First-principles data

ordered Pd2In0.5Ga0.5Al2 (space group C2/m, no. 12), at 9 GPa by GGA-PBEsol => volume 15.6 Å³ per atom
ordered AgZnAl0.5Ga0.5Te3 (space group P1, no. 1), at 1.5 GPa by HSE06 => lattice constant a 7.547 Å, lattice constant b 7.552 Å, lattice constant c 7.606 Å, density 5.696 g/cm³, mean distance to the nearest neighbour 2.623 Å, shortest distance from Al to its first shell of neighbours 2.558 Å
BaSrIn (space group F-43m, no. 216) by GGA-PBEsol => resistivity at 300 K 77.0 μΩ cm
ordered Sn0.5Si0.125Ge0.375 (space group Pmm2, no. 25), +4.5% shear strain between [001] and [100] by LDA => density of states within about 0.2 eV of the Fermi level 0.127 states/eV per atom, energy relative to the unstrained cell 6.007 meV/atom, shear stress 1.574 GPa
HfZrAsN (space group R3m, no. 160) by GGA-PBEsol => volume 15.2 Å³ per atom
GaBNP (space group Pmc2_1, no. 26) by HSE06 (remark: doubtful: it includes the strain energy of another functional's geometry) => energy of formation -0.35 eV per atom
Ag2AuTlTiTe4 (space group P-42m, no. 111) by HSE12 (remark: doubtful) => hole mass (harmonic mean over directions) 0.444 m_e
Y6CoO12 (space group R-3, no. 148) by HSE06 => net moment 0.16 μB per atom